DFT results

Ag₃Ca₆Ge₅ [Cm] was studied in DFT-r2SCAN, where its 4d orbital population per Ag atom (occupied states) equals 9.8, its DOS-weighted average of E − E_F over occupied Ag 4d states equals -5.03 eV, its 4s orbital population per Ge atom (occupied states) equals 1.6, its DOS-weighted average of E − E_F over occupied Ge 4s states equals -8.27 eV, its 4p orbital population per Ge atom (occupied states) equals 3.7 and its DOS-weighted average of E − E_F over occupied Ge 4p states equals -2.12 eV.
Within DFT-r2SCAN, AuPtY₂ [Pmc2₁] is found to have a volume per atom of 22.9 A^3/atom.
Within DFT-r2SCAN, PdAgP₂O₇ [C2] is found to have an EFG V_zz (Ag) of -4.45 ×10²¹ V/m², a η_Q(Ag) of 0.32, an EFG V_zz (P) of 5.72 ×10²¹ V/m² and a η_Q(P) of 0.31.
Within r2SCAN+rVV10, InSr₂TeSe₅ [Cmc2₁] is found to have a N(E_F) with SOC of 0.06 per eV per atom.